{"compound": "Mg3BeO4", "space_group": "#8", "method": "r²SCAN", "remark": "doubtful: the cell and its end members may not have kept one structure", "excess enthalpy over a mechanical mixture of P63mc BeO and P63mc MgO [meV per atom]": 108.1}